Simulation summary

O3-NaCrO$_{2}$ in R$\bar{3}$m, No. 166 by r2SCAN+rVV10 → bulk modulus 141 GPa